Simulation summary

According to HSE, Al on Pb's site in PbZrO3 (space group Pbam) (on the 4h site with 8 O neighbours at a mean 2.73 Å) has an off-centre displacement of the Al atom at charge -1 of 0.71 Å.